Formula & Symmetry & Method & Result \\
\hline
CsUZrTe5 & Pmma & r²SCAN+rVV10 & nearest-neighbour bond length d(Zr–Te) 2.89 Å; nearest-neighbour bond length d(U–Te) 3.13 Å; minimum Te–Te interatomic distance 3.15 Å; nearest-neighbour bond length d(Cs–Te) 3.90 Å \\
C$_{4}$H$_{10}$N$_{8}$NiS$_{2}$ & #15 & r²SCAN+rVV10 & conduction-band density-of-states effective mass 8.9 m₀; conduction band effective density of states N$_{c}$ at 300 K 6.7e+20 cm^-3; energy distance from the lowest conduction band to the next 0.00 eV; effective mass (holes) 19 m₀; hole DOS effective mass 14 m₀; effective density of states for holes at T = 300 K 1.3e+21 cm^-3 \\
Ca$_{4}$AgAu$_{2}$ & #8 & r²SCAN & mean atoms-in-molecules (AIM) basin volume for Ca 17.4 Å³; mean atoms-in-molecules (AIM) basin volume for Ag 44.3 Å³; mean atoms-in-molecules (AIM) basin volume for Au 43.5 Å³ \\
ZnFeTi(PO$_{4}$)$_{3}$ & #161 & r²SCAN+U & number of electrons in occupied 3p states per P atom 1.0; mean energy of the filled phosphorus 3p states measured from the valence band edge -5.25 eV; number of electrons in occupied 2p states per O atom 5.1; mean energy of the filled oxygen 2p states measured from the valence band edge -3.03 eV \\
K$_{8}$Sb$_{2}$Te & #71 & r²SCAN+rVV10 & mean atoms-in-molecules (AIM) basin volume for K 25.5 Å³; mean atoms-in-molecules (AIM) basin volume for Sb 74.3 Å³; mean atoms-in-molecules (AIM) basin volume for Te 72.3 Å³ \\
Ca$_{2}$RhCuSn$_{4}$ & #38 & r²SCAN & average interband contribution to Im(ε) in the 800–2500 nm range 28 \\
Rb3LaBi2Te6 & C2/m & r²SCAN+rVV10 & number of electrons in occupied 4p states per Rb atom 6.0; mean energy of the filled rubidium 4p states measured from the valence band edge -10.75 eV; number of electrons in occupied 5d states per La atom 1.8; number of electrons in occupied 4f states per La atom 0.2; mean energy of the filled lanthanum 4f states measured from the valence band edge -0.48 eV; number of electrons in occupied 6s states per Bi atom 2.0 \\
NaAl2WO6 & C2/c & r²SCAN+U shifted to the HSE06 gap & refractive index n (λ → ∞) 1.91; ion-clamped dielectric constant 3.64; refractive index n (λ = 589 nm) 1.96; static electronic birefringence 0.176; birefringence (λ = 589 nm) 0.207; direct absorption edge (α = 1 μm⁻¹) 2.66 eV \\
CeMg2TiN4 & Pmn21 & r²SCAN & mean atoms-in-molecules (AIM) basin volume for Ce 17.6 Å³; mean atoms-in-molecules (AIM) basin volume for Mg 5.3 Å³; mean atoms-in-molecules (AIM) basin volume for Ti 8.5 Å³; mean atoms-in-molecules (AIM) basin volume for N 17.9 Å³ \\
Ba$_{3}$Ga$_{2}$O$_{6}$ & #139 & r²SCAN & bulk modulus B$_{0}$ 107 GPa \\
Sr$_{2}$Al$_{3}$Si & #25 & r²SCAN & interband contribution to ε$_{2}$ at 3 eV 17; interband contribution to ε$_{2}$ at 5 eV 5.4 \\
La4GaSe3 & Pm-3m & r²SCAN+rVV10 & interband contribution to ε$_{2}$ at 0.5 eV 41; interband contribution to ε$_{2}$ at 0.75 eV 24; interband contribution to ε$_{2}$ at 1 eV 29; interband contribution to ε$_{2}$ at 1.25 eV 15; interband contribution to ε$_{2}$ at 1.5 eV 9.5; interband contribution to ε$_{2}$ at 2 eV 7.6 \\
NiIrSn4 & P4/mmm & r²SCAN & electric field gradient V$_{zz}$ at Ni -0.83 ×10²¹ V/m²; quadrupole asymmetry parameter for nickel 0.00; magnitude of the Ni quadrupole coupling constant 3.26 MHz; highest zero-field quadrupole resonance frequency of the Ni nuclei 1.63 MHz; electric field gradient V$_{zz}$ at Sn 3.92 ×10²¹ V/m²; quadrupole asymmetry parameter for tin 0.94 \\
BaAlIrO6 & P312 & r²SCAN & conduction-band density-of-states effective mass 5.5 m₀; conduction band effective density of states N$_{c}$ at 300 K 3.2e+20 cm^-3; energy distance to the next-lowest conduction band with the same spin orientation 0.34 eV; effective mass (holes) 3.9 m₀; hole DOS effective mass 5.5 m₀; effective density of states for holes at T = 300 K 3.2e+20 cm^-3 \\
Tl2FeRhO6 & R3 & r²SCAN+U & g(E$_{F}$) 0.025 per eV per atom \\
Ca(NH$_{3}$)$_{2}$Cl$_{2}$ & #74 & r²SCAN+rVV10 & conduction-band density-of-states effective mass 0.45 m₀; conduction band effective density of states N$_{c}$ at 300 K 7.7e+18 cm^-3; energy distance from the lowest conduction band to the next 0.39 eV; effective mass (holes) 1.7 m₀; hole DOS effective mass 2.0 m₀; effective density of states for holes at T = 300 K 7.2e+19 cm^-3 \\